Task: estimate the RPBE//rev-vdW-DF2 result for Ni(tmeda)Cl2 adsorbed on Al-terminated NiAl(100) (tmeda: tetramethylethylenediamine) (remark: the same calculation in rev-vdW-DF2 missed its lab check on binding energies; may be bound too weakly, as this method favours another spin; some starts fell apart, so it may be short-lived).
Answer: ΔG_ads (harmonic approximation, 200 °C, 10 Pa) -1.93 eV, ΔG_ads (harmonic approximation, 300 °C, 10 Pa) -1.66 eV and ΔG_ads (harmonic approximation, 400 °C, 10 Pa) -1.38 eV